Computed values

| compound | symmetry | case | functional | density of states within about 0.2 eV of the Fermi energy [states/eV per atom] | spin polarization around the Fermi energy [%] | maximum local spin moment [μB] |
|---|---|---|---|---|---|---|
| LaCo2Si2 | I4/mmm | using the LaOs2Si2 cell parameters | BEEF-vdW | 0.751 | 22.96 | 0.668 |